trigonal BaZrPd₂Sb₂ (101̄0) in P3̄m1, 11.8 Å film / r2SCAN+SOC / vacuum work function: 4.13 eV
Hf₆Zr₂Ti₂Se₁₉Cl, nanosheet / TM / vacuum work function: 5.01 eV
rhombohedral Co₇Pt₆ (101̄1) in R3̄m, 4.0 Å film / PBEsol+SOC / vacuum work function: 5.12 eV
orthorhombic Hf₂AlSi₂ (1 0 0) in Immm, 9.6 Å film / HSE / vacuum work function: 4.42 eV
Ba2ScO4 in I4/mmm, (001) surface, 19.8 Å film / r2SCAN+rVV10 / vacuum work function: 4.37 eV
hexagonal SrZn₂ (101̄0) in P6₃/mmc, 10.0 Å film / HSEsol / vacuum work function: 2.46 eV
orthorhombic LaIrIn₄ (0 0 1) in Pmma, 14.9 Å film / r²SCAN / vacuum work function: 3.35 eV
Ti2GaGe3, (010) film, about 11 Å thick (on the ordered crystal's own axes), with Nb for the outermost Ti / GGA-PBEsol / vacuum work function: 4.58 eV
tetragonal Zr₈Au (1 0 0) in I4/mmm, 9.5 Å film / HISS / vacuum work function: 3.44 eV
TiMoReS₆, neutral sulfur vacancy (V(S)) (next to 2 Mo and 1 Ti) in a sheet, 27-atom cell / r²SCAN / vacuum work function: 5.45 eV
trigonal PtCu₄Ga (101̄0) in P3̄m1, 10.8 Å film / r²SCAN / vacuum work function: 4.66 eV
Ti2Mo2Ru in I4/mmm, (110) surface, 8.7 Å film / HSE12s / vacuum work function: 4.53 eV